DFT results

Formula, System, Functional, Calculated widest gap in the density of states around E_F [eV], Calculated energy gap between occupied and unoccupied states [eV]
GaTe, "neutral Ga vacancy in a sheet, 36-atom cell", r²SCAN+D3(BJ), 1.109, 0.000